Calculated properties

At the PBEsol level, OsLiF6 (space group P312) shows a softest optical mode frequency at q = 0 (negative if unstable) of 115.7 1/cm.
According to PBEsol, Al2IrV (space group P4/mmm) has a D(E) averaged from about 0.2 eV below to about 0.2 eV above EF of 0.772 states/eV per atom, a mean magnitude of the group velocity on the Fermi surface of 3.596 10⁵ m/s, a GH of 74.50 GPa, a Young's modulus (Voigt–Reuss–Hill average) of 198.1 GPa, a C11 of 290.6 GPa and a C12 of 140.7 GPa.
At the PET-OMat-S (machine-learned potential) level, Cd5ZnMgTe7 (space group Cm) shows a GH of 13.70 GPa, a Young's modulus (Voigt–Reuss–Hill average) of 36.46 GPa, a maximum phonon frequency at Γ (simulation cell) of 243.7 1/cm, a VRH Poisson's ratio of 0.330, a polycrystalline longitudinal sound velocity of 3.216 km/s and a vt (polycrystal) of 1.619 km/s.
According to r²SCAN, In2S3 (space group R-3c) (+0.5% biaxial strain in the (10-10) plane) has a strain energy of 0.422 meV/atom and a mean biaxial stress (tension positive) of 0.596 GPa.
At the r²SCAN level, SnNi3N (space group Pm-3m) (ε_biax = -3% in the (111) plane) shows a D(E) averaged from about 0.2 eV below to about 0.2 eV above EF of 0.552 states/eV per atom, a strain energy of 10.09 meV/atom and a mean biaxial stress (tension positive) of -5.003 GPa.
In the lab, unstrained Cd (hcp, P63/mmc) shows a resistivity of 7.27 μΩ cm (295 K). According to PBEsol, hcp Cd (space group P63/mmc) ([11-20] axis strained by -2.25%, remaining dimensions unchanged) has a bulk resistivity at room temperature of 6 uOhm cm.
According to PBEsol+D3(BJ), Ga4MgO7 (space group C2/c) (at a pressure of 3 GPa) has a calculated minimum direct band gap of 2.768 eV.
According to r²SCAN, GeSn2 (space group P3m1) (+4.5% [0001] uniaxial strain) has an atomic volume of 32 A^3/atom.